We ran harmonic transition-state theory on r2SCAN+rVV10//rev-vdW-DF2 on the reaction Rh(acac)* → Rh(CH3C(O)CC(CH3)O)* + H* on Al/Rh-terminated RhAl(110) (acac: acetylacetonate) (remark: the same calculation in rev-vdW-DF2 missed its lab check on barriers) and found that its decadic logarithm of the forward rate coefficient in s⁻¹ at 200 °C is 6.5, its decadic logarithm of the forward rate coefficient in s⁻¹ at 300 °C is 7.6, its decadic logarithm of the forward rate coefficient in s⁻¹ at 400 °C is 8.4 and its log10 of the reverse reaction rate per site in s⁻¹ at unit coverages and 300 °C is 7.1.
When the decomposition of surface-bound SiCl(CH₃)₂ to surface-bound Si(CH₃)₂ and chlorine adatom on Ni(111) is calculated with harmonic transition-state theory on RPBE//rev-vdW-DF2, the decadic logarithm of the forward rate coefficient in s⁻¹ at 200 °C is 11.4, the decadic logarithm of the forward rate coefficient in s⁻¹ at 300 °C is 11.6, the decadic logarithm of the forward rate coefficient in s⁻¹ at 400 °C is 11.7 and the log10 of the reverse reaction rate per site in s⁻¹ at unit coverages and 300 °C is 8.8.
We ran harmonic transition-state theory on RPBE//rev-vdW-DF2 on splitting of CH₃OH* into co-products CH₃* and OH* on the (211) face of rhodium (remark: a lower path, on which other bonds change too, may exist) and found that its decadic logarithm of the forward rate coefficient in s⁻¹ at 200 °C is -3.2, its decadic logarithm of the forward rate coefficient in s⁻¹ at 300 °C is -0.4, its decadic logarithm of the forward rate coefficient in s⁻¹ at 400 °C is 1.6, its log10 of the reverse reaction rate per site in s⁻¹ at unit coverages and 300 °C is -7.8 and its reactive sticking coefficient at 300 °C (log10) is -14.9.
We ran harmonic transition-state theory on RPBE//rev-vdW-DF2 on the elementary step SiCl₂I* + * → SiClI* + Cl* on CoSi₂(111) with Si termination and found that its decadic logarithm of the forward rate coefficient in s⁻¹ at 200 °C is 9.4, its decadic logarithm of the forward rate coefficient in s⁻¹ at 300 °C is 9.9, its decadic logarithm of the forward rate coefficient in s⁻¹ at 400 °C is 10.3 and its log10 of the reverse reaction rate per site in s⁻¹ at unit coverages and 300 °C is 10.0.
When the reaction CpH* → (Cp)* + H* on Ni/Si-terminated NiSi(010) (axes b < a < c) is calculated with harmonic transition-state theory on optB88-vdW//rev-vdW-DF2 (remark: the same calculation in rev-vdW-DF2 missed its lab check on barriers), the decadic logarithm of the forward rate coefficient in s⁻¹ at 200 °C is 4.9, the decadic logarithm of the forward rate coefficient in s⁻¹ at 300 °C is 6.4, the decadic logarithm of the forward rate coefficient in s⁻¹ at 400 °C is 7.5, the log10 of the reverse reaction rate per site in s⁻¹ at unit coverages and 300 °C is 6.0 and the reactive sticking coefficient at 300 °C (log10) is 0.0.
We ran harmonic transition-state theory on rev-vdW-DF2 on the decomposition of surface-bound RuH₂(PF₃) to surface-bound RuH(PF₃) and hydrogen adatom on Ru(0001) (remark: this method missed its lab check on barriers; the barrier may be too low, as DFT didn't follow the whole path) and found that its decadic logarithm of the forward rate coefficient in s⁻¹ at 200 °C is 12.1, its decadic logarithm of the forward rate coefficient in s⁻¹ at 300 °C is 12.3 and its decadic logarithm of the forward rate coefficient in s⁻¹ at 400 °C is 12.4.
We ran harmonic transition-state theory on optB88-vdW//rev-vdW-DF2 on the reaction RuF* + H* → Ru* + HF* on Ru/Si-terminated CsCl-type RuSi(110) (remark: the same calculation in rev-vdW-DF2 missed its lab check on barriers; the saddle is only one stage's, and another may be higher; DFT didn't follow the whole path) and found that its log10(k_f/s⁻¹) at 200 °C, per site at unit coverages is 2.5, its log10(k_f/s⁻¹) at 300 °C, per site at unit coverages is 4.6, its log10(k_f/s⁻¹) at 400 °C, per site at unit coverages is 6.1 and its log10 of the reverse reaction rate per site in s⁻¹ at unit coverages and 300 °C is 12.4.
We ran harmonic transition-state theory on r2SCAN+rVV10//rev-vdW-DF2 on the reaction C2H2* + O* → CHC* + OH* on Mo(111) (remark: the same calculation in rev-vdW-DF2 missed its lab check on barriers) and found that its log10(k_f/s⁻¹) at 200 °C, per site at unit coverages is 0.6, its log10(k_f/s⁻¹) at 300 °C, per site at unit coverages is 2.8, its log10(k_f/s⁻¹) at 400 °C, per site at unit coverages is 4.4 and its log10 of the reverse reaction rate per site in s⁻¹ at unit coverages and 300 °C is 4.6.